Calculated properties

LaIrIn2 (#63), r2SCAN structure, axes a < c < b
functional: HSE06 + Boltzmann transport with a constant mean free path
remark: the same calculation in r2SCAN missed its lab check; the mean Hall coefficient's sign depends on the scattering that is assumed
weak-field ordinary Hall coefficient at 295 K with the magnetic field along the a axis: -5.52 ×10⁻¹⁰ m³/C
low-field ordinary Hall constant at 295 K for a field applied along the b direction (positive if hole-like): 1.35 ×10⁻¹⁰ m³/C
ordinary part of the weak-field Hall coefficient at 295 K for H//c (RH < 0 if electron-like): -1.99 ×10⁻¹⁰ m³/C
directional mean of the ordinary Hall coefficient for ωcτ ≪ 1 at 295 K (RH < 0 for electrons): -2.05 ×10⁻¹⁰ m³/C

aqueous Si–O cleavage intermediate of Si(OH)3-OSiF3 (cluster model for SiO2) with HF2⁻ as the attacking species, 3 further explicit waters, etchant at 1 mol/L, associative path; at this point: adduct
functional: ωB97M-V/SMD//B3LYP-D4
Wiberg bond order (WBO) of the silicon–oxygen bond to the leaving group: 0.49
central Si atomic charge (IAO): 1.92 e
leaving-oxygen IAO charge: -1.04 e
Wiberg bond order of the new Si–F bond: 0.49

gaseous CCl2BrI⁺, doublet, cation of: bromodichloroiodomethane
functional: ωB97X-D3(BJ)
remark: the ion is at best metastable
central atom–ligand distance d(C–Cl): 1.711 Å
distance between the carbon and bromine atoms: 1.952 Å
distance between the carbon and iodine atoms: 2.160 Å
θ(Br–C–Cl): 113 °
θ(Br–C–I): 89 °
chlorine–carbon–chlorine angle: 114 °

short-circuited RuAl(110)/ZrO2(001)/RuAl(110) capacitor with a ferroelectric Pca2_1 film, 8 cation planes thick, CsCl-type RuAl strained to fit the film, abrupt single-domain model, polarization counted from cubic fluorite
functional: PBEsol on r²SCAN+rVV10 geometries
remark: the same calculation in r2SCAN+rVV10 missed its lab check; includes any change in the interface's bonding
ΔφBn on switching P from pointing toward the electrode to pointing away from it: -0.17 eV

InGaZnO4 in the amorphous phase, Ga atom (bonded to 4 O; to 5 O without the defect; 2.51 Å from the defect) at interstitial H (charge -1; as a hydroxyl; nearest metals Zn at 2.4 Å, Ga at 2.5 Å, Ga at 2.5 Å, In at 2.7 Å and Zn at 3.2 Å)
functional: LAK on r²SCAN geometries
remark: such values missed their lab check; a learned potential made the glass; metals trap two of the electrons, and in HSE06 such forms are almost never as stable as charge +1; includes a lasting rearrangement of the glass
nuclear quadrupole coupling constant C_Q of ⁷¹Ga: 7.7 MHz

Si-terminated HfSi(210) (lattice parameters b < c < a) covered with atomic nitrogen, 1.07 nm² cell
functional: rev-vdW-DF2
remark: the surface itself rearranges; lies above a mixture of thinner and denser layers in rev-vdW-DF2; may be far too high, as forms that rebuild the surface were set aside
work function at a coverage of 15.0 per nm²: 4.97 eV
Bader net charge per adsorbed species (mean) at 15.0/nm²: -1.94 e

polar orthorhombic Hf0.5Zr0.5O2 (space group 29) with cation-site Ca at 3.12% and compensating O vacancies on 1.56% of the O sublattice, (111) film at +2% biaxial strain, one quasi-random Zr16Hf15CaO63 cell
functional: PBEsol
remark: not checked against measurements
mean static relative permittivity at constant strain: 27.1
out-of-plane static relative permittivity of the film, strain-clamped: 26.1
orientationally averaged ε∞: 5.25
κ along the long axis a (static, fixed strain): 22.8
static dielectric constant along b at fixed strain: 29.3
κ along the polar axis c (static, fixed strain): 29.4

the reaction Ni(acac)2* → Ni(CH3C(O)CC(CH3)O)(acac)* + H* on Al/Ni-terminated NiAl(110) precovered with 21.9 Ni per nm², 1.64 nm² cell, acac: acetylacetonate
functional: rev-vdW-DF2
remark: the surface itself rearranges; the program warned about an electronic state
length of the breaking C-H bond in the transition state: 1.84 Å
magnitude of the imaginary frequency at the transition state in the rigid-slab approximation: 629 1/cm
net Bader charge of the adsorbate at the transition state: -0.87 e
zero-point energy correction to the forward activation energy: -0.22 eV

polar orthorhombic (Pca21) Hf0.5Zr0.5O2 with Te on 3.12% of the cation sites, stress-free, one quasi-random Zr16Hf15TeO64 cell
functional: r²SCAN+rVV10
volume per cation site: 33.67 Å³
avg. polar displacement of anions vs. ideal fluorite lattice sites: 0.284 Å

wurtzite gallium mononitride (#186), Ru_Ga, net spin 3 μB at charge 0 and 4 μB at charge -1, in a metastable form at charge 0
functional: HISS
remark: a lower electronic state was found; the spin is unsure
configuration-coordinate difference ΔQ between the q = 0 and q = -1 equilibrium geometries: 1.56 amu^½ Å
peak atomic displacement for the 0/-1 charge-state pair: 0.22 Å

surface reaction Al(CH3)2Cl2_ads → Al(CH3)Cl2_ads + CH3_ads at the Al/Rh-terminated (110) surface of RhAl
functional: optB88-vdW//rev-vdW-DF2
remark: this method puts whole depositions too far uphill
reaction energy relative to isolated adsorbed species, without coadsorbate interactions: -0.35 eV

V_O with added S near the a-Al2O3/a-InGaZnO4 interface, 2.4 Å into the amorphous InGaZnO4 from interface 1
functional: HSE06
remark: one site in one model
total spin magnetic moment (q = +2): 0.00 μB
closest-neighbor bond length of the S atom, to O, charge state +2: 1.655 Å
IAO atomic charge of S for the defect in charge state +2: 0.19 e